DFT results

SnCdSeTe, sheet by r²SCAN => CBM depth below vacuum 3.73 eV
Al2TeSe, atomically thin sheet by PBEsol (remark: doubtful) => CBM depth below vacuum 3.73 eV